Q: What does r²SCAN+rVV10//rev-vdW-DF2 give for an adsorbed layer of N(CH3)2 on Si-terminated Mo3Si(110) (in-plane cell area 1.35 nm²) (remark: not checked against measurements)?
A: The average formation energy ΔE_form per adsorbed species at 5.2 adsorbates/nm², with gaseous CH4, NH3 and H2 as references is 1.58 eV and the average formation energy ΔE_form per adsorbed species at 5.9 adsorbates/nm², with gaseous CH4, NH3 and H2 as references is 1.75 eV.

Task: estimate the r²SCAN+rVV10//rev-vdW-DF2 result for CH3C-covered Al/Ni-terminated NiAl(110) (in-plane cell area 0.94 nm²) (remark: not checked against measurements).
Answer: mean formation energy per adsorbate at 1.1 per nm², against CH4(g) and H2(g) 2.25 eV, mean formation energy per adsorbate at 2.1 per nm², against CH4(g) and H2(g) 2.28 eV, mean formation energy per adsorbate at 3.2 per nm², against CH4(g) and H2(g) 2.31 eV, mean formation energy per adsorbate at 4.3 per nm², against CH4(g) and H2(g) 2.35 eV, mean formation energy per adsorbate at 5.3 per nm², against CH4(g) and H2(g) 2.33 eV and mean formation energy per adsorbate at 6.4 per nm², against CH4(g) and H2(g) 2.34 eV

Task: estimate the rev-vdW-DF2 result for an adsorbed layer of N,N'-dimethylacetamidinate (Me-amd) ligands on ruthenium (10-11) (0.93 nm² cell, Me-amd: N,N'-dimethylacetamidinate) (remark: not checked against measurements).
Answer: average formation energy ΔE_form per adsorbed species at 1.1 adsorbates/nm², with gaseous CH4, NH3 and H2 as references 2.00 eV, average formation energy ΔE_form per adsorbed species at 2.2 adsorbates/nm², with gaseous CH4, NH3 and H2 as references 2.16 eV and average formation energy ΔE_form per adsorbed species at 3.2 adsorbates/nm², with gaseous CH4, NH3 and H2 as references 2.57 eV

Q: What does rev-vdW-DF2 give for F-covered CoSi2(111) surface with Si termination (atomic F adlayer) (in-plane cell area 1.12 nm²) (remark: not checked against measurements; the surface itself rearranges; lies above a mixture of thinner and denser layers in rev-vdW-DF2; the thin slab's top layer has slid)?
A: The average formation energy per adsorbate at a coverage of 9.0 nm⁻², relative to gas-phase F2 is -3.91 eV, the average formation energy per adsorbate at a coverage of 9.9 nm⁻², relative to gas-phase F2 is -3.85 eV and the average formation energy per adsorbate at a coverage of 11.7 nm⁻², relative to gas-phase F2 is -3.78 eV.

Q: What does RPBE//rev-vdW-DF2 give for Si/CoSi(100) adlayer system with atomic Si on the mixed Co/Si termination (in-plane cell area 1.17 nm²) (remark: not checked against measurements; at best metastable in rev-vdW-DF2)?
A: The mean formation energy per adsorbate at 16.2 per nm², against SiH4(g) and H2(g) is -0.01 eV.

Q: What does RPBE//rev-vdW-DF2 give for Al3Sc(111) with a mixed Al/Sc surface termination, covered by an acac adlayer (1.16 nm² cell, acac: acetylacetonate) (remark: not checked against measurements; at best metastable in rev-vdW-DF2; a forced packing, past saturation)?
A: The average formation energy ΔE_form per adsorbed species at 5.2 adsorbates/nm², with gaseous CH4, H2O and H2 as references is 7.54 eV.

Task: estimate the r²SCAN+rVV10//rev-vdW-DF2 result for atomic oxygen on the Si-terminated (011) face of IrSi (axes b < a < c) (in-plane cell area 1.57 nm²) (remark: not checked against measurements; the surface itself rearranges; lies above a mixture of thinner and denser layers in rev-vdW-DF2).
Answer: average formation energy per adsorbate at a coverage of 5.1 nm⁻², relative to gas-phase O2 -2.56 eV

Q: What does r²SCAN+rVV10//rev-vdW-DF2 give for an adlayer of TiCp on Al-terminated γ-TiAl(110) (in-plane cell area 1.83 nm²) (remark: not checked against measurements; at best metastable in rev-vdW-DF2; a forced packing, past saturation; the energy of spin polarization is rev-vdW-DF2's; the slab's lower magnetic state isn't used)?
A: The ΔEf per adsorbate at 4.9 nm^-2 vs. Ti(s), CH4(g), H2(g), mean is 5.34 eV.

Q: What does r²SCAN+rVV10//rev-vdW-DF2 give for atomic fluorine adsorbed as a layer on Rh(111) (in-plane cell area 1.01 nm²) (remark: the slab's lower magnetic state isn't used)?
A: The average formation energy per adsorbate at a coverage of 13.9 nm⁻², relative to gas-phase F2 is -2.42 eV and the average formation energy per adsorbate at a coverage of 15.9 nm⁻², relative to gas-phase F2 is -2.30 eV.

Task: estimate the RPBE//rev-vdW-DF2 result for atomic phosphorus on the Si-terminated (011) face of PtSi (axes b < a < c) (in-plane cell area 1.58 nm²) (remark: not checked against measurements; the surface itself rearranges).
Answer: mean formation energy per adsorbate at 12.7 per nm², against PH3(g) and H2(g) 0.01 eV and mean formation energy per adsorbate at 15.2 per nm², against PH3(g) and H2(g) 0.14 eV

Task: estimate the RPBE//rev-vdW-DF2 result for the Mo/Si-terminated tetragonal MoSi2(110) surface with an adsorbed CN layer (in-plane cell area 1.25 nm²) (remark: not checked against measurements).
Answer: average formation energy ΔE_form per adsorbed species at 0.8 adsorbates/nm², with gaseous CH4, NH3 and H2 as references 2.81 eV, average formation energy ΔE_form per adsorbed species at 2.4 adsorbates/nm², with gaseous CH4, NH3 and H2 as references 2.79 eV, average formation energy ΔE_form per adsorbed species at 5.6 adsorbates/nm², with gaseous CH4, NH3 and H2 as references 2.99 eV and average formation energy ΔE_form per adsorbed species at 6.4 adsorbates/nm², with gaseous CH4, NH3 and H2 as references 3.07 eV

Task: estimate the r²SCAN+rVV10//rev-vdW-DF2 result for an adlayer of Cp on Si-terminated TaSi2(10-12) (1.53 nm² cell) (remark: not checked against measurements).
Answer: mean formation energy per adsorbate at 0.7 per nm², against CH4(g) and H2(g) 5.80 eV, mean formation energy per adsorbate at 1.3 per nm², against CH4(g) and H2(g) 5.88 eV, mean formation energy per adsorbate at 2.0 per nm², against CH4(g) and H2(g) 6.01 eV, mean formation energy per adsorbate at 2.6 per nm², against CH4(g) and H2(g) 6.09 eV, mean formation energy per adsorbate at 3.3 per nm², against CH4(g) and H2(g) 6.22 eV and mean formation energy per adsorbate at 3.9 per nm², against CH4(g) and H2(g) 6.32 eV